First-principles data

Hf3Pd3Al2 (Cmcm), (113) surface
functional: r2SCAN
surface energy: 1.70 J/m²

hafnium titanium nitride (HfTi₄N₄) (C2/m, #12), (101) surface plane
functional: r2SCAN
work function: 3.01 eV

barium lanthanum oxide (Ba₃LaO₄) (C2/m, #12), (111̄) surface plane
functional: r2SCAN
surface energy: 0.44 J/m²

InNb3O9 (P21)
functional: r2SCAN
formation energy: -2.66 eV per atom

A15 triniobium tin(221) surface
functional: r2SCAN
surface energy: 2.07 J/m²

B6C (R-3m), (10-14) surface
functional: the study of adsorption in HSE06 (starting from r2SCAN's structures)
adsorption energy of O by HSE06: -1.802 eV

ordered ZnSn₀.₅Si₀.₅N₂(010) surface (Pc, #7)
functional: r2SCAN+rVV10
surface energy: 2.06 J/m²

double perovskite La₂NiO₆Ti(010) surface
functional: HSE06, as a correction to r2SCAN+U+rVV10
ionisation energy by HSE06: 6.77 eV
electron affinity by HSE06 at the most stable face: 2.24 eV